Computed values

- LaYMo2C3 (Cm, no. 8): r2SCAN mean Bader charge (La) 1.49 e, mean Bader charge (Y) 1.73 e, mean Bader charge (Mo) 0.92 e, mean Bader charge (C) -1.69 e
- BaCaSbF7 (P2_1/c, no. 14): r2SCAN mean Bader charge (Ba) 1.76 e, mean Bader charge (Ca) 1.68 e, mean Bader charge (Sb) 2.21 e, mean Bader charge (F) -0.81 e
- Ti4V2In5 (P2/m, no. 10): r2SCAN mean Bader charge (Ti) 0.96 e, mean Bader charge (V) -0.51 e, mean Bader charge (In) -0.57 e
- PaCo6Si4 (P-6m2, no. 187): r2SCAN mean Bader charge (Pa) 1.72 e, mean Bader charge (Co) -0.39 e, mean Bader charge (Si) 0.16 e
- Sc5PtZn4 (P4/mmm, no. 123): r2SCAN mean Bader charge (Sc) 1.50 e, mean Bader charge (Pt) -1.95 e, mean Bader charge (Zn) -1.38 e
- wurtzite-derived BeSiN2: r2SCAN mean Bader charge (Be) 1.73 e, mean Bader charge (Si) 3.18 e, mean Bader charge (N) -2.45 e
- CsGaMo2O8 (P-3m1, no. 164): r2SCAN mean Bader charge (Cs) 0.91 e, mean Bader charge (Ga) 2.13 e, mean Bader charge (Mo) 2.74 e, mean Bader charge (O) -1.07 e
- La3CuSnSe7 (P6_3, no. 173): r²SCAN+rVV10 mean Bader charge (La) 1.86 e, mean Bader charge (Cu) 0.29 e, mean Bader charge (Sn) 1.27 e, mean Bader charge (Se) -1.02 e
- Pt2Ga5 (C2/c, no. 15): r2SCAN mean Bader charge (Pt) -1.24 e, mean Bader charge (Ga) 0.50 e
- ScMg2Ni (Cmcm, no. 63): r2SCAN mean Bader charge (Sc) 1.30 e, mean Bader charge (Ni) -3.36 e
- Na2Au2Si (C2/c, no. 15): r2SCAN mean Bader charge (Na) 0.82 e, mean Bader charge (Au) -0.98 e, mean Bader charge (Si) 0.33 e
- Ca3RhC4 (C2/m, no. 12): r2SCAN mean Bader charge (Ca) 1.43 e, mean Bader charge (Rh) -0.67 e, mean Bader charge (C) -0.90 e
- Y5NiIn2 (Pbam): r2SCAN mean Bader charge (Y) 1.37 e, mean Bader charge (Ni) -2.45 e, mean Bader charge (In) -2.21 e
- CrMnCo2 (I4/mmm): r2SCAN mean Bader charge (Cr) 0.50 e, mean Bader charge (Mn) 0.25 e, mean Bader charge (Co) -0.37 e
- Sc3CoSb2 (Pnma, no. 62): r2SCAN mean Bader charge (Sc) 1.47 e, mean Bader charge (Co) -1.23 e, mean Bader charge (Sb) -1.59 e
- Y3Bi (P42/n): r²SCAN+rVV10 mean Bader charge (Y) 0.75 e, mean Bader charge (Bi) -2.21 e
- Lu2MoO6 (I41/acd): r2SCAN mean Bader charge (Lu) 2.24 e, mean Bader charge (Mo) 2.78 e, mean Bader charge (O) -1.21 e
- SnSbP (Cm, no. 8): r²SCAN+rVV10 mean Bader charge (Sn) 0.46 e, mean Bader charge (Sb) 0.06 e, mean Bader charge (P) -0.51 e
- WO3 (R-3c, no. 167): r2SCAN mean Bader charge (W) 3.25 e, mean Bader charge (O) -1.08 e
- W2Ru3Ir3 (Pm): r2SCAN mean Bader charge (W) 1.15 e, mean Bader charge (Ru) -0.11 e, mean Bader charge (Ir) -0.66 e
- Mg4Co7As6 (Im-3m, no. 229): r2SCAN mean Bader charge (Mg) 1.64 e, mean Bader charge (Co) -0.22 e, mean Bader charge (As) -0.84 e
- LiAg2LaCl6 (R3, no. 146): r²SCAN+rVV10 mean Bader charge (Li) 0.92 e, mean Bader charge (Ag) 0.61 e, mean Bader charge (La) 2.12 e, mean Bader charge (Cl) -0.71 e
- Sc5GaSb3 (Pnma, no. 62): r2SCAN mean Bader charge (Sc) 1.47 e, mean Bader charge (Ga) -1.91 e, mean Bader charge (Sb) -1.81 e
- Sc4MgIr2Ga (R-3m, no. 166): r2SCAN mean Bader charge (Sc) 1.51 e, mean Bader charge (Mg) 1.39 e, mean Bader charge (Ir) -3.21 e, mean Bader charge (Ga) -1.00 e